At the r²SCAN level, orthorhombic BaIrGe$_2$ (space group Cmcm) shows a field gradient Vzz (Ir) of -6.51 ×10²¹ V/m² and a field gradient's asymmetry (Ir) of 0.92. According to r²SCAN, 197Au Mössbauer spectroscopy of orthorhombic AgAuF$_3$ (space group Pmmn) has a quadrupole splitting (Au) of -1.04 mm/s, a field gradient Vzz (Au) of -9.81 ×10²¹ V/m² and a field gradient's asymmetry (Au) of 0.08. At the r²SCAN with spin–orbit coupling level, TiCo5 (space group Cmmm) shows an orbital moments (spins along b, Ti) of -0.016 μB and an orbital moments (spins along a, Ti) of -0.018 μB. According to r²SCAN+U, SmCu3Fe4O12 (space group Im-3) (at 600 K) has a frequency below which heat is carried in 100 nm grains (50%) of 78 cm-1 and a frequency below which heat is carried in 100 nm grains (90%) of 302 cm-1. At the r²SCAN level, tetragonal PuNF (space group P4/nmm) shows an other spins edge below the valence band top of 1.12 eV and an other spins edge above the conduction band bottom of 1.11 eV. At the HSE06 with spin–orbit coupling level, holes in triclinic C$_6$H$_8$O$_4$Zn (space group P$\bar{1}$) (remark: The holes are so heavy that they may hop rather than move in bands, which the calculation assumes) shows a highest power factor over relaxation time (300 K) of 4.8 ×10¹⁰ W/(m K² s), a highest power factor over relaxation time (600 K) of 6.0 ×10¹⁰ W/(m K² s) and a highest power factor over relaxation time (900 K) of 6.7 ×10¹⁰ W/(m K² s). According to r²SCAN with HSE06 band edges, a vanadium-on-magnesium substitution in monoclinic MgTi$_2$O$_2$(PO$_4$)$_2$ (space group P2$_1$/c) (growth conditions giving the lowest defect formation energy) (remark: further charges may be stable) has a formation energy with Fermi level in mid gap of -1.05 eV. At the r²SCAN level, CsPu2O6 (space group P-1) shows a net moment of 0.56 μB/atom. At the HSE level, a F$_{O}$-P$_{Ge}$ pair in alpha-quartz germanium(IV) oxide (remark: F_O–P_Ge(0) has rearranged away from the named sites) shows a metastable transition level above valence band (+1/0) of 3.09 eV and a metastable transition level below conduction band (+1/0) of 2.46 eV. According to r²SCAN, trigonal VFeSb (space group P$\bar{3}$m1) has a site moments (Fe) of 2.29 μB and a site moments (Sb) of 0.04 μB. According to r²SCAN with spin–orbit coupling, hexagonal MnPtAl (space group P6$_3$/mmc) has an orbital moments (spins along c, Mn) of 0.025 μB, an orbital moments (spins along c, Pt) of 0.037 μB, an orbital moments (spins along c, Al) of -0.002 μB, an orbital moments (spins along a, Mn) of 0.004 μB, an orbital moments (spins along a, Pt) of 0.033 μB and an orbital moments (spins along a, Al) of -0.002 μB. According to r²SCAN, Ba3In2O6 (space group I4/mmm) has a thermal pressure at 300 K (a) of 3.7 MPa/K, a thermal pressure at 300 K (b) of 3.7 MPa/K and a thermal pressure at 300 K (c) of 4.2 MPa/K. At the r²SCAN with spin–orbit coupling level, monoclinic Ba$_2$ZrTaS$_6$ (space group P2$_1$/c) (remark: The undoped crystal's own electrons and holes change the coefficient by 10 μV/K or more up to 10²¹ per cm³ at 300 K, up to 10²¹ at 600 K and up to 10²¹ at 900 K, and the second set's often at heavier doping and lower temperature too. Those values, of which some even have their sign reversed, hang on the overlap, and on giving electrons and holes the same relaxation time. r2SCAN can close a real gap. HSE06 gives these bands no gap) shows a undoped Seebeck coefficient (best conducting, 300 K) of -9 μV/K and a undoped Seebeck coefficient (second, 600 K) of -19 μV/K. At the r²SCAN level, monoclinic Sr$_3$CaCu (space group P2$_1$/m) shows a field gradient Vzz (Ca) of 0.56 ×10²¹ V/m², a field gradient's asymmetry (Ca) of 0.78, a quadrupole coupling size (Ca) of 0.555 MHz, a highest NQR line (Ca) of 0.111 MHz, a field gradient Vzz (Cu) of 3.32 ×10²¹ V/m² and a field gradient's asymmetry (Cu) of 0.65. According to r²SCAN with spin–orbit coupling, Pd3Au (space group I4/mmm) has a magnetic anisotropy constant of -0.014 MJ/m³ and a magnetic anisotropy energy of -0.0019 meV per magnetic atom. According to r²SCAN, tetragonal Zr$_2$FeRu (space group P4/mmm) has a mean spins by Hirshfeld partitioning (Fe) of 1.53 μB.